| compound | case | theory | remark | result |
|---|---|---|---|---|
| ordinary bond between two C atoms close to where SiO₂ meets the polar faces of 4H-SiC (interface model 4) | 1.1 Å into the 4H-SiC from interface 1, the Si face, (0001), of 4H-SiC against SiO2, total charge 0, reaction: C-C + H2 → C-H + H-C | r2SCAN | one path at one site in one model; not checked against measurements | activation energy of the forward reaction 3.30 eV; E_a,rev 3.53 eV; energy of the final state relative to the initial state -0.23 eV |
| cubic strontium titanium trioxide | N_O | r2SCAN with HSE06 band edges | this method missed its lab check on levels | ZPL (e⁻ capture at q = 0) 1.91 eV; E_rel (e⁻ capture at q = 0) 1.06 eV; ⟨ħω⟩ (e⁻ capture, initial q = 0) 62 meV; Huang–Rhys factor (lower bound) for electron capture in the 0 charge state 17.0; classical activation energy for non-radiative electron capture by a centre of charge 0 0.17 eV; emission linewidth at 300 K for electron capture by the 0 charge state 0.66 eV |